DFT results

Pt2Ni2GeSi (P4mm), neutral Ge-on-Ni antisite, 24-atom cell by HSE -> density of states within about 0.4 eV of the Fermi level 0.302 states/eV per atom
ordered SrPd$_{2}$P$_{0.5}$Sb$_{1.5}$ (P$\bar{4}$m2, no. 115), substitutional bismuth impurity at the antimony site (Bi$_{\mathrm{Sb}}$) (4-fold site), 1 out of 12 by GGA-PBEsol -> density of states within about 0.4 eV of the Fermi level 0.474 states/eV per atom
Ir3RhIn4 (I4/mmm), neutral Ir-on-In antisite, 32-atom cell by HSE -> density of states within about 0.4 eV of the Fermi level 0.398 states/eV per atom
ordered NiGe$_{0.25}$Si$_{0.75}$ (Cmc2$_{1}$, no. 36) by GGA-PBEsol -> density of states within about 0.4 eV of the Fermi level 0.283 states/eV per atom
ZnRh$_{4}$Ge$_{2}$ (P4/mmm, no. 123) by r²SCAN+D3(BJ)-ATM -> density of states within about 0.4 eV of the Fermi level 0.335 states/eV per atom
SnGaMg$_{5}$ (P4/mmm, no. 123), neutral antisite gallium on the tin sublattice (Ga$_{\mathrm{Sn}}$), periodic cell with 28 atoms by r²SCAN+rVV10 -> density of states within about 0.4 eV of the Fermi level 0.268 states/eV per atom
La2AsSb (P4/mmm) by GGA-PBEsol -> density of states within about 0.4 eV of the Fermi level 0.201 states/eV per atom
ThCd2 (P6/mmm) by r²SCAN -> density of states within about 0.4 eV of the Fermi level 0.743 states/eV per atom
Ti3NiS6 (P-31c), Sn substituting for Ni, 1 in 4 by DFT-LDA -> density of states within about 0.4 eV of the Fermi level 0.458 states/eV per atom
Pt$_{2}$Rh$_{4}$Sc$_{2}$B (I4/mmm, no. 139), substitutional aluminum impurity at the boron site (Al$_{\mathrm{B}}$), 1 out of 4 by r²SCAN+rVV10 -> density of states within about 0.4 eV of the Fermi level 0.647 states/eV per atom
ordered Hf$_{0.5}$Ti$_{1.5}$Ga (Pmc2$_{1}$, no. 26), neutral missing gallium atom (v$_{\mathrm{Ga}}$) (next to 1 Hf and 8 Ti), periodic cell with 24 atoms by HSE -> density of states within about 0.4 eV of the Fermi level 0.723 states/eV per atom
Nb3Au (Pm-3n), Sb substituting for Nb, 4.17% Sb by GGA-PBEsol -> density of states within about 0.4 eV of the Fermi level 1.069 states/eV per atom
InZn$_{3}$Ca$_{4}$ (I4/mmm, no. 139) by HSE (remark: doubtful) -> density of states within about 0.4 eV of the Fermi level 0.521 states/eV per atom
Ca2Cu4GeAs3 (P-4m2), neutral As vacancy (5-fold site), 30-atom cell by DFT-LDA -> density of states within about 0.4 eV of the Fermi level 0.312 states/eV per atom
TiMo2TaSi4 (Pmm2), W substituting for Mo (next to 2 Mo, 6 Si and 4 Ta), 1 in 8 by OFR2 -> density of states within about 0.4 eV of the Fermi level 0.474 states/eV per atom
anti-ThCr2Si2-type BiLa$_{2}$O$_{2}$, substitutional magnesium impurity at the bismuth site (Mg$_{\mathrm{Bi}}$), x_Mg = 20% by r²SCAN -> density of states within about 0.4 eV of the Fermi level 0.211 states/eV per atom